When the reaction H2S(g) → SH* + H* (dissociative adsorption) at two bonded surface atoms (bare Si and bare Si) on H-covered Si(110) surface, apart from the reacting sites (1.25 nm² supercell) is calculated with HSE06-D3(BJ)//r²SCAN+rVV10 (remark: not checked against measurements), the precursor-state adsorption energy before reaction (negative = bound) is -0.96 eV and the E(product) − E(separated reactants) is -2.79 eV.
We ran HSE06-D3(BJ)//r²SCAN+rVV10 on the etch step Cl2(g) → Cl (near the surface, with no covalent bond to it) + Cl (on a further Si), with none of the surface's bonds parted (the first reaction of Cl2 near the Si-Si back bond of (*Si)SiCl3; once the site has reacted with 2 Cl2) on Si0.5Ge0.5(100)-(2×1), with one Cl on each dimer atom (1.22 nm² supercell) (remark: not checked against measurements; includes the strain of a crowded layer; one random arrangement of the alloy) and found that its adsorption energy of the unreacted molecule (negative = exothermic) is -0.23 eV and its energy of the product relative to the separated reactants is 1.01 eV.
When the ligand transfer F* + HCl → Cl* + HF, which hands Cl to a top Ga atom (originally bonded to 3 F and 2 O) on fluorinated β-Ga2O3(010) with 11.6×10¹⁴ F/cm² (1.37 nm² supercell) is calculated with rev-vdW-DF2//r²SCAN+rVV10 (remark: not checked against measurements; the surface is metastable, as it has a lower form), the adsorption energy of the unreacted molecule (negative = exothermic) is -0.59 eV, the overall reaction energy, separated reactants to separated products is -0.38 eV, the energy of the adsorbed product state with respect to the separated reactants is -1.31 eV and the E_des(product) is 0.92 eV.
When the etch step (*O)3SiH + HF(g) → (*O)3SiF + H2(g) (HF replacing H) on (101) surface of α-cristobalite SiO2 with a single-silanol density of 4.9 nm⁻² (cell area 1.63 nm²) is calculated with RPBE//r²SCAN+rVV10 (remark: not checked against measurements), the adsorption energy of the pre-reaction complex (negative if exothermic) is -0.39 eV, the overall reaction energy (isolated reactants to isolated products) is -1.23 eV, the energy change on forming the adsorbed products from the separated reactants is -1.20 eV and the E_des of the gaseous product is -0.03 eV.
When the reaction O-H* + HfCp2Me2 → O-Hf(C5H5)2Me* + CH4 (first ligand exchange) on monoclinic HfO2(-111) ALD starting surface with 2.3 terminal hydroxyls and 2.3 bridging hydroxyls (OH) per nm² (1.31 nm² supercell) is calculated with ωB97M-V//r²SCAN+rVV10 (remark: not checked against measurements), the precursor-state adsorption energy before reaction (negative = bound) is -1.29 eV, the reaction energy ΔE, separated reactants → separated products is -2.60 eV, the reaction energy at the most stable site found, from separated reactants to separated products is -2.74 eV, the pre-desorption reaction energy, from separated reactants to adsorbed products is -3.00 eV and the energy required to desorb the gaseous product is 0.40 eV.
We ran RPBE//r²SCAN+rVV10 on the reaction HfCl4 → HfCl3* + Cl* (dissociative adsorption) on bare rutile SnO2(110) (1.29 nm² supercell) (remark: not checked against measurements; sensitive to the slab's thickness) and found that its precursor-state adsorption energy before reaction (negative = bound) is -0.97 eV and its E(product) − E(separated reactants) is -1.63 eV.
When the reaction SiH3CH3(g) → SiH2CH3* + H* (dissociative adsorption; SiH2CH3 goes to the Ge rest atom and H to the Ge adatom) at an adatom and the nearest rest atom (bare Ge and bare Ge) on clean Ge(111)-2×2 with adatoms (1.66 nm² cell) is calculated with r²SCAN+rVV10 (remark: not checked against measurements), the precursor-state adsorption energy before reaction (negative = bound) is -0.28 eV and the E(product) − E(separated reactants) is -0.97 eV.
When the etch step HCl(g) → Cl (on 3 Co) + H (on 3 Co) (HCl breaking its H-Cl bond) on bare Co(0001) (0.84 nm² cell) is calculated with rev-vdW-DF2//r²SCAN+rVV10 (remark: not checked against measurements), the adsorption energy of the unreacted molecule (negative = exothermic) is -0.21 eV and the energy of the product relative to the separated reactants is -1.93 eV.
We ran rev-vdW-DF2//r²SCAN+rVV10 on the reaction SiH4(g) → SiH3* + H* (dissociative adsorption; SiH3 goes to the P atom and H to the In atom) at two top atoms that surface each other across a trough (bare In and bare P) on bare InP(110) (cell area 1.47 nm²) (remark: not checked against measurements) and found that its energy of adsorption of the unreacted species (exothermic taken as negative) is -0.32 eV and its E(product) − E(separated reactants) is -0.27 eV.
We ran HSE06-D3(BJ)//r²SCAN+rVV10 on the etch step CH2F2(g) → CH2 (on 1 N) + 2 F (each on 1 Al) (CH2F2 breaking its C-F bond) on clean (10-10) facet of AlN (cell area 0.93 nm²) (remark: not checked against measurements) and found that its adsorption energy of the pre-reaction complex (negative if exothermic) is -0.87 eV and its energy change on forming the product from the separated reactants is -5.48 eV.
We ran ωB97M-V//r²SCAN+rVV10 with a CCSD(T) cluster correction on the reaction N-Ti(NMe2)3* + NH3 → N-Ti(NH2)(NMe2)2* + HNMe2 (co-reactant's ligand exchange; following N-H* + Ti(NMe2)4 → N-Ti(NMe2)3* + HNMe2; the grafted Ti is bonded to one NH of the surface) on β-Si3N4(0001) with 6.0 NH2 and 6.0 NH per nm² (1.50 nm² cell) (remark: not checked against measurements) and found that its precursor-state adsorption energy before reaction (negative = bound) is -0.39 eV, its reaction energy ΔE, separated reactants → separated products is 0.08 eV and its pre-desorption reaction energy, from separated reactants to adsorbed products is 0.25 eV.
We ran rev-vdW-DF2//r²SCAN+rVV10 on the reaction Ga(CH3)3(g) → Ga(CH3)2* + CH3* (dissociative adsorption; Ga(CH3)2 goes to the P atom and CH3 to the Ga atom) at the two atoms of one dimer (bare Ga and bare P) on mixed-dimer (2×4) reconstruction of clean GaP(001) (2.36 nm² supercell) (remark: not checked against measurements) and found that its precursor-state adsorption energy before reaction (negative = bound) is -0.73 eV and its E(product) − E(separated reactants) is -1.20 eV.